First-principles data

HSE06 run on RbLi2F3(100) surface in Immm, d_slab = 3.8 Å finished: surface energy per unit area = 0.4 J/m2
PBEsol run on Ti2Nb3CN4 in P-6m2, neutral vacant nitrogen site (next to 3 Nb and 3 Ti), 40-atom supercell, referenced to the pure elements finished: formation energy = 3.6 eV
HSEsol run on Mg7AgSi4 in Cm, far pair (remark: doubtful: it includes the strain energy of another functional's geometry) finished: energy of the pair relative to the two isolated defects = 0.060 eV
r2SCAN run on HfSTe in P-3m1, bismuth dopant on a tellurium site, substituted fraction x = 1/8 finished: near-Fermi-level density of states (DOS, window half-width ≈ 0.4 eV) = 0.287 states/eV per atom
PBEsol run on NbCrGaC(11-20) surface in P63mc, d_slab = 7.5 Å finished: electron work function = 3.9 eV
LDA run on FeAl6Si2(10-10) surface in P-62m, d_slab = 5.8 Å (remark: doubtful: it includes the strain energy of another functional's geometry) finished: surface energy per unit area = 1.1 J/m2
N12 run on orthorhombic perovskite YScO3, chromium dopant on a scandium site, substituted fraction x = 1/8 finished: net μ_spin per cell = 3 Bohr magnetons, max. atomic spin moment m_s = 2.703 Bohr magnetons
rVV10 run on W3MoS4Te4 in Cm finished: calculated band gap = 0.9 eV
PBEsol run on Zr3GaN in Cmcm finished: formation energy from the elements = -1.2 eV atom⁻¹
HSE06 run on MgCdSeTe in R3m, zinc dopant on a cadmium site, with 6.25% zinc finished: calculated largest energy gap near the Fermi level = 1.845 eV, calculated energy gap between occupied and unoccupied states = 1.845 eV
HSE06 run on Al2BP3 in Imm2, (100) surface, 9.0 Å film finished: ⟨d_NN⟩ = 2.097 Å, height difference between the highest and lowest nuclei in the film = 7.652 Å, minimum distance between any two atoms = 1.922 Å
OFR2 run on SO3 in P21/c, Nb substituting for S, 1 in 8 finished: net μ_spin per cell = 1 Bohr magnetons, max. atomic spin moment m_s = 0.639 Bohr magnetons